{"formula": "WMoTe4", "sg": "P-6m2", "case": "at 6 GPa", "xc": "GW (G₀W₀@PBE)", "computed minimum vertical band gap [eV]": 1.077}